Calculated properties

Sc2TaOs3 in Cmmm, (021) surface | DFT-r2SCAN | surface energy per unit area 2.9 J m-2
Hf3GaC2 in P63/mmc | r2SCAN, from the Fermi surface | average plasma frequency ω<sub>p</sub> 3.90 eV
BaCd(CO<sub>3</sub>)<sub>2</sub> in R-3, no. 148 | DFT-r2SCAN | shear elastic modulus 20 GPa | modulus of elasticity in tension 54 GPa
y-yttrium disilicate (001) surface | DFT-r2SCAN | surface energy per unit area 1.1 J m-2
ferropseudobrookite (iron dititanate) | r2SCAN+U | shear elastic modulus 66 GPa | modulus of elasticity in tension 177 GPa
NiTaO4 in I41md | r2SCAN+U | mean atomic volume 11 Å³/atom
ordered Bi<sub>2</sub>Te<sub>1.5</sub>S<sub>1.5</sub> in R3m, no. 160 | r2SCAN+D4 | mean atomic volume 31 Å³/atom
HgCd3Se4 in P-43m | DD-r2SCANH with spin-orbit coupling | computed energy gap 1.1 eV
ordered Sn<sub>0.5</sub>Ge<sub>0.25</sub>Si<sub>0.25</sub> in I-42d, no. 122 | DFT-HSE06 | computed smallest direct gap 0.59 eV
SrNi<sub>2</sub>Al<sub>9</sub> (10-11) surface in P6/mmm, no. 191, no spin | DFT-r2SCAN | surface energy per unit area 1.1 J m-2
La2SnO2 in I4/mmm | r2SCAN+rVV10 | spectral width of the transparent region above the lowest plasmon frequency 0.68 eV | hyperbolic bandwidth 1.66 eV | C*<sub>ab</sub> 36 | lightness in CIE L*a*b* colour space 46 | colour coordinate a* 29 | b* component in CIE L*a*b* color space -21
Pd<sub>3</sub>Te<sub>2</sub> (130) surface in Cmcm, no. 63 | r2SCAN+rVV10 | surface energy per unit area 0.8 J m-2
AgCd<sub>2</sub>InS<sub>4</sub> in Cm, no. 8 | DFT-HSE06 | computed smallest direct gap 1.26 eV
ZrTiTe4 in P2/m | DFT-PBEsol | resistivity ρ at 300 K 49 uOhm cm
Ta<sub>3</sub>Pt<sub>4</sub> (110) surface in I4/mmm, no. 139 | DFT-r2SCAN | work function 4.8 eV
ordered Mg<sub>0.8</sub>Zn<sub>0.2</sub>Se in R3m, no. 160, temperature: 300 | DFT-PBEsol | κ<sub>lat</sub>,c (300 K, BTE, PBEsol) 8.65 W m⁻¹ K⁻¹
CaIrF<sub>6</sub> (01-12) surface in R-3, no. 148 | DFT-r2SCAN | surface energy per unit area 0.3 J m-2
CuInSnSe<sub>4</sub> in I-4, no. 82 | DD-r2SCANH with spin-orbit coupling | computed energy gap 1.2 eV; vs measured: CuInSnSe4 (tetragonal): band gap 0.71 eV
Cu<sub>2</sub>HgGeSeS<sub>3</sub> in Cm, no. 8 | r2SCAN+rVV10 | mean atomic volume 20 Å³/atom
ordered InAs<sub>0.5</sub>P<sub>0.5</sub> (112) surface in P-4m2, no. 115 | r2SCAN+rVV10 | VBM depth below vacuum 5.2 eV
Li<sub>3</sub>Sr<sub>3</sub>Ni<sub>4</sub>N<sub>4</sub> (103) surface in Immm, no. 71, no spin | DFT (LDA) | work function 2.5 eV
Cu<sub>2</sub>HgSnTeS<sub>3</sub> in Cm, no. 8 | r2SCAN+rVV10 | K<sub>0</sub> 67 GPa
RbNaO in P4/nmm | rev-vdW-DF2 | crystallographic density D<sub>x</sub> 3.82 g/cm³ | E<sub>hull</sub> (compound itself excluded from the hull) -7 meV per atom
Cr<sub>8</sub>O<sub>21</sub> in P-1, no. 2 | r2SCAN+U | net spin moment 0.0 μ_B/atom